| crystal | space group | method | remark | result | expt. |
|---|---|---|---|---|---|
| β-Sn3N4 | P63/m | DFT (PBEsol) | - | G_VRH 31.33 GPa; modulus of elasticity (Hill average) 86.16 GPa; C11 142.9 GPa; C12 108.8 GPa; C13 71.50 GPa; C33 257.1 GPa | Sn3N4 (γ, spinel, Fd-3m): shear modulus = 64 GPa (nanoindentation) |
| O₆SnSr₂Zr | Pmm2 | SevenNet-l3i5 (machine-learned potential) | - | G_VRH 64.41 GPa; modulus of elasticity (Hill average) 166.6 GPa; Hill-averaged Poisson ratio 0.293; longitudinal sound velocity v_l (polycrystalline) 6.296 km s⁻¹; transverse sound velocity v_t of the polycrystalline aggregate 3.405 km s⁻¹; elastic-constant Debye temperature T_D 465.2 K | - |
| NbO₆Rb₂Ta | Fm3̄m | DFT (PBEsol) | - | G_VRH 127.6 GPa; modulus of elasticity (Hill average) 313.9 GPa; C11 412.0 GPa; C12 84.85 GPa; C44 108.0 GPa | - |
| ordered Cd₀.₅Hg₀.₅Se | P3m1 | PET-OMat-S+D3(BJ) (machine-learned potential) | - | G_VRH 13.24 GPa; modulus of elasticity (Hill average) 36.44 GPa; C11 67.37 GPa; C12 43.92 GPa; C13 34.97 GPa; C33 80.35 GPa | - |
| BiO₃Ru | R3c | CHGNet 0.3.0 (machine-learned potential) | doubtful: it relaxed to a cell whose proportions differ from the given one's by over 8% | G_VRH 22.31 GPa; modulus of elasticity (Hill average) 63.21 GPa; C11 185.3 GPa; C12 151.2 GPa; C13 101.4 GPa; C33 125.3 GPa | - |
| CsLiO₆Ta₂ | Fm3̄m | MACE-MPA-0+D3(BJ) (machine-learned potential) | - | G_VRH 113.1 GPa; modulus of elasticity (Hill average) 281.7 GPa | - |
| Nb₃Si₈W | Immm | MACE-MPA-0 (machine-learned potential) | - | G_VRH 130.7 GPa; modulus of elasticity (Hill average) 322.2 GPa | - |
| BiLiO₆Ti₂ | Pmm2 | DFT (PBE) | - | G_VRH 26.48 GPa; modulus of elasticity (Hill average) 69.98 GPa; Hill-averaged Poisson ratio 0.322; longitudinal sound velocity v_l (polycrystalline) 4.523 km s⁻¹; transverse sound velocity v_t of the polycrystalline aggregate 2.320 km s⁻¹ | - |
| In2GaAlO6 | P-6m2 | DFT (PBEsol) | - | G_VRH 83.31 GPa; modulus of elasticity (Hill average) 218.3 GPa; C11 289.4 GPa; C12 152.5 GPa; C13 136.0 GPa | - |
| Al₂Co | P3̄m1 | MACE-MPA-0 (machine-learned potential) | - | G_VRH 47.97 GPa; modulus of elasticity (Hill average) 125.9 GPa; C11 159.6 GPa; C12 84.30 GPa; C13 64.57 GPa; C33 280.9 GPa | - |
| Zr4AlN3 | P63/mmc | SevenNet-l3i5 (machine-learned potential) | - | G_VRH 77.33 GPa; modulus of elasticity (Hill average) 204.1 GPa; C11 296.4 GPa; C12 136.3 GPa; C13 134.8 GPa; C33 293.5 GPa | - |
| Ge5C3 | P3m1 | GFN1-xTB (tight binding) | - | G_VRH 19.54 GPa; modulus of elasticity (Hill average) 52.51 GPa; C11 180.3 GPa; C12 70.74 GPa; C13 12.62 GPa; C33 56.84 GPa | - |